We ran DFT-r2SCAN on Co2PtNi3Al6 in P2/m and found that its closest atom–atom distance is 2.434 Å.
When monoclinic LaO$_{4}$Ta in #14 is calculated with DFT-PBEsol, the closest atom–atom distance is 1.924 Å.
We ran DFT-r2SCAN on NiCu5Al4 in Cm and found that its closest atom–atom distance is 2.318 Å.
When Cs$_{2}$F$_{7}$Pa in #15 is calculated with DFT-r2SCAN, the closest atom–atom distance is 2.164 Å.
We ran DFT-r2SCAN on NiTi in P21/m and found that its closest atom–atom distance is 2.518 Å.
When NiCu6 in C2/m is calculated with DFT-PBEsol, the closest atom–atom distance is 2.488 Å.
We ran DFT-HSE06 on Al$_{4}$As$_{4}$InP in #8 and found that its closest atom–atom distance is 2.377 Å.
When CoIr$_{2}$ in #12 is calculated with DFT-r2SCAN, the closest atom–atom distance is 2.570 Å.